Calculated properties

We ran r²SCAN+rVV10, for the best-conducting or the mean polarisation on Ta2In3LiO6 in P63/mcm, No. 193 and found that its lowest plasmon excitation energy (polarization-averaged or polarized along the best-conducting direction) is 3.90 eV.